Simulation summary

* Sn4Zn3PbSe2Te6 in #6: PET-OMAD-S (machine-learned potential) lowest Γ-point phonon frequency excluding acoustic modes (imaginary reported as negative) -38.43 cm⁻¹
* Re3Pt12Cu in #123: SevenNet-0 (machine-learned potential) lowest Γ-point phonon frequency excluding acoustic modes (imaginary reported as negative) 31.15 cm⁻¹
* Au2InSn4 in #166: PBEsol lowest Γ-point phonon frequency excluding acoustic modes (imaginary reported as negative) 31.84 cm⁻¹
* HfMnIrSn in #216: BLYP lowest Γ-point phonon frequency excluding acoustic modes (imaginary reported as negative) 134.8 cm⁻¹
* PbSnCuSe3 in P21/m: PET-OMat-S (machine-learned potential) lowest Γ-point phonon frequency excluding acoustic modes (imaginary reported as negative) 28.07 cm⁻¹
* ZrPd3Ge2Si2 in #6: PBEsol lowest Γ-point phonon frequency excluding acoustic modes (imaginary reported as negative) 59.39 cm⁻¹
* Fe7Co in #47: PET-OMat-S (machine-learned potential) lowest Γ-point phonon frequency excluding acoustic modes (imaginary reported as negative) 113.1 cm⁻¹
* gray As in R-3m, +2% uniaxial strain along [1-100], other dimensions held: PET-OMAD-S+D3(BJ) (machine-learned potential) (remark: doubtful: it relaxed to a cell whose proportions differ from the given one's by over 8%) lowest Γ-point phonon frequency excluding acoustic modes (imaginary reported as negative) 133.4 cm⁻¹
* Sr2SI2 in R-3m: SevenNet-0+D3(BJ) (machine-learned potential) lowest Γ-point phonon frequency excluding acoustic modes (imaginary reported as negative) 42.51 cm⁻¹
* CsSbF4 in #5: PET-MAD-S 1.6 (machine-learned potential) lowest Γ-point phonon frequency excluding acoustic modes (imaginary reported as negative) 54.33 cm⁻¹
* TiFeIr6 in #187: SevenNet-0 (machine-learned potential) (remark: not the ground state) lowest Γ-point phonon frequency excluding acoustic modes (imaginary reported as negative) 28.83 cm⁻¹
* Zr6RuIn2 in #189: SevenNet-l3i5 (machine-learned potential) lowest Γ-point phonon frequency excluding acoustic modes (imaginary reported as negative) 47.32 cm⁻¹